Ag6RhBr12 in R-3 / r2SCAN+rVV10 / (ρλ)_max (worst transport axis): 289 ×10⁻¹⁶ Ω m²